- α-cristobalite SiO2(101) with 4.9 NH2 per nm², etch step (*O)2SiF2 + H2O(g) → (*O)SiF2(OH) + *OH (H2O breaking the Si-O back bond; once the site has reacted with 1 HF), 1.63 nm² cell: HSE06-D3(BJ)//r²SCAN+rVV10 (remark: the surface is metastable, as it has a lower form) calculated E<sub>gap</sub> (thin slab, incl. surface states, before reaction) 6.05 eV, HOMO level of the slab before the etch step (E<sub>vac</sub> = 0) -6.88 eV, LUMO level of the slab before the etch step (E<sub>vac</sub> = 0) -0.83 eV, calculated E<sub>g</sub> of the thin slab with adsorbed products, surface states included 5.86 eV